CaFeCO2 (space group P4/mmm) by SevenNet-0 (machine-learned potential) -> volume 11.0 Å3/atom